Crystal	Symmetry	Case	Theory	Remark	Result	observed
BaHf₂O₅	C2/m	H replacing O (site 5 of 8), sublattice concentration 1/30	DFT (PBEsol)	-	substitution energy 5.31 eV	-
In2S3	R-3c	Br substituting for S, 1 in 18	DFT (PBEsol)	-	substitution energy 0.18 eV	-
LaAgMo2O8	I-4	W substituting for Mo (site 1 of 2), 10% W	SCAN+rVV10	-	calculated largest energy gap near the Fermi level 2.991 eV; calculated highest occupied to lowest unoccupied eigenvalue gap 2.991 eV	-
Ca2CdBi2	Cmc21	(100) surface, 4.7 Å film	hybrid DFT (HSE06)	-	calculated smallest direct gap 1.110 eV	-
CaTiF6	-	(001) film, about 8 Å thick, with H for the outermost F	DFT (r2SCAN)	-	ionization potential 7.28 eV	-
Pd₂ZnIn	P4/mmm	Si replacing In, sublattice concentration 1/8	hybrid DFT (HSE06)	-	N(E) within ~0.4 eV of E_F 0.270 states/eV per atom	-
fluorite-type PtSn2	Fm-3m	-	rev-vdW-DF2	-	N(E) within ~0.4 eV of E_F 0.361 states/eV per atom	-
ilmenite NiTiO3	R-3	Sc substituting for Ti, 1 in 8	MS1	not the ground state; doubtful: it includes the strain energy of another functional's geometry	substitution energy 0.99 eV	-
Ca3Mg2Ag	P4/mmm	(110) surface, 7.9 Å film	DFT (r2SCAN)	-	calculated E_g 0.00 eV	-
ThNAt	P4/nmm	C substituting for N, 1 in 8	r2SCAN+rVV10	-	calculated largest energy gap near the Fermi level 2.142 eV; calculated highest occupied to lowest unoccupied eigenvalue gap 0.331 eV	-
Ag₂SnSe₂Te	Cm	As replacing Te, sublattice concentration 1/6	hybrid DFT (HSE06)	doubtful: it includes the strain energy of another functional's geometry	substitution energy 1.12 eV	-
ZnSnSb₂ (zinc tin antimonide)	I4̄2d	Ag replacing Sn, sublattice concentration 1/8	hybrid DFT (HSE06)	-	calculated highest occupied to lowest unoccupied eigenvalue gap 0.000 eV; calculated largest energy gap near the Fermi level 0.221 eV	undoped ZnSnSb2 (chalcopyrite, I-42d): band gap 0.4 eV
Zr3SSe4Te	P3m1	P substituting for S, 1 in 4	HSE06+D3(BJ)	doubtful: the average over energy may be far from the value at the Fermi level itself, and can even change the other way	N(E) within ~0.4 eV of E_F 0.085 states/eV per atom	-
(101̄0)-oriented MnAl₅ surface	P6₃22	slab thickness = 12.4 Å	DFT-LDA	doubtful	workfunction 4.27 eV	-
(100)-oriented La₃B₄ surface	Immm	slab thickness = 4.8 Å	hybrid DFT (HSE06)	-	N(E) within ~0.2 eV of E_F 0.377 states/eV per atom	-
TiWCoRu₅Al₄	Pmm2	-	DFT (PBEsol)	-	calculated E_g 0.00 eV	-